DFT results

| Formula | Case | Method | Remark | Net p spin on the atom (in its PAW sphere) [electrons] |
|---|---|---|---|---|
| monoclinic hafnium oxide | Si at the Hf position paired with S at the O position (SiHf–SO), charge -1, spin 1/2, on the O site with 4 Hf at a mean 2.20 Å, about C1 symmetry, nucleus: O with 1 Si at 1.70 Å and 2 Hf at 2.12 to 2.13 Å, 1.7 Å from the atom with the most spin | HSE06 | this charge is never the stable one | 0.029 |